First-principles data

| formula | space group | method | shear modulus [GPa] | Young's modulus [GPa] | Poisson ratio | density [g/cm³] | hydrostatic bulk modulus [GPa] | universal anisotropy index |
|---|---|---|---|---|---|---|---|---|
| C12H10Co2O11S2 | C2/c | r2SCAN+rVV10 | 14.6 | 39.1 | 0.34 | 2.26 | 28.5 | 7.2 |
| orthorhombic Hf4FeRu3 | Pmmm | r²SCAN | 101 | 259 | 0.28 | 13.5 | 195 | 0.31 |
| YAlSi | P-6m2 | r²SCAN | 63.5 | 154 | 0.21 | 3.97 | 84.9 | 0.26 |
| orthorhombic La2CoC4 | Ibam | r²SCAN | 44.5 | 118 | 0.33 | 6.04 | 114 | 0.83 |